Simulation summary

Calculations on ordered LaZr0.5Ti0.5Si0.5Ge0.5 (P222) (periodic 2/2 multilayer) with PBEsol+DMFT yield a max. long-lived d moment (PM state) of 0.441 Bohr magnetons, a max. d-shell μ_inst of 1.676 Bohr magnetons and an effective mass enhancement of 1.134.
Calculations on A15 SnV3 with PBEsol+DMFT yield a max. long-lived d moment (PM state) of 0.417 Bohr magnetons, a max. d-shell μ_inst of 1.960 Bohr magnetons and an effective mass enhancement of 1.433.
With PBEsol+DMFT, we obtain for Ti2Cu3Ag3 (Pmm2) (1 + 1 superlattice) a max. long-lived d moment (PM state) of 0.385 Bohr magnetons, a max. d-shell μ_inst of 1.742 Bohr magnetons and an effective mass enhancement of 1.277.
With PBEsol+DMFT, we obtain for δ1-MoN a max. long-lived d moment (PM state) of 0.130 Bohr magnetons, a max. d-shell μ_inst of 1.697 Bohr magnetons and an effective mass enhancement of 1.112.
With PBEsol+DMFT, we obtain for ordered Zr1.5Ti1.5Sn (P-6m2) (periodic 1/1 multilayer) a max. long-lived d moment (PM state) of 0.323 Bohr magnetons, a max. d-shell μ_inst of 1.691 Bohr magnetons and an effective mass enhancement of 1.215.
Calculations on titanium arsenide (Ti2As) (I4/mmm) with PBEsol+DMFT yield a max. long-lived d moment (PM state) of 0.196 Bohr magnetons, a max. d-shell μ_inst of 1.658 Bohr magnetons and an effective mass enhancement of 1.247.
Calculations on intermetallic TiCo3 (I4/mmm) with PBEsol+DMFT yield a max. long-lived d moment (PM state) of 0.389 Bohr magnetons, a max. d-shell μ_inst of 1.615 Bohr magnetons and an effective mass enhancement of 1.595.
Calculations on pyrite-type PdSe2 with PBEsol+DMFT yield a max. long-lived d moment (PM state) of 0.074 Bohr magnetons, a max. d-shell μ_inst of 0.895 Bohr magnetons and an effective mass enhancement of 1.086.
With PBEsol+DMFT, we obtain for 3R-MoSe2 a max. long-lived d moment (PM state) of 0.021 Bohr magnetons and a max. d-shell μ_inst of 1.756 Bohr magnetons.
With PBEsol+DMFT, we obtain for hafnium vanadium arsenide (HfV2As) (Cmcm) a max. long-lived d moment (PM state) of 0.210 Bohr magnetons, a max. d-shell μ_inst of 1.901 Bohr magnetons and an effective mass enhancement of 1.289.
Calculations on Ir3PtNi2 (P3m1) with PBEsol+DMFT yield a max. long-lived d moment (PM state) of 0.414 Bohr magnetons, a max. d-shell μ_inst of 1.065 Bohr magnetons and an effective mass enhancement of 1.486.
With PBEsol+DMFT, we obtain for A15 SnNb3 (Pm-3n) a max. long-lived d moment (PM state) of 0.176 Bohr magnetons, a max. d-shell μ_inst of 1.745 Bohr magnetons and an effective mass enhancement of 1.133.
Calculations on L12 Ir3Ti (Pm-3m) with PBEsol+DMFT yield a max. long-lived d moment (PM state) of 0.055 Bohr magnetons, a max. d-shell μ_inst of 1.565 Bohr magnetons and an effective mass enhancement of 1.015.
With PBEsol+DMFT, we obtain for intermetallic YZrCo2Al (Imm2) a max. long-lived d moment (PM state) of 0.158 Bohr magnetons, a max. d-shell μ_inst of 1.435 Bohr magnetons and an effective mass enhancement of 1.221.
Calculations on niobium sulfide (Nb2S) (P4/nmm) with PBEsol+DMFT yield a max. long-lived d moment (PM state) of 0.115 Bohr magnetons, a max. d-shell μ_inst of 1.709 Bohr magnetons and an effective mass enhancement of 1.109.
With PBEsol+DMFT, we obtain for intermetallic VW3 (Immm) a max. long-lived d moment (PM state) of 0.085 Bohr magnetons, a max. d-shell μ_inst of 1.784 Bohr magnetons and an effective mass enhancement of 1.072.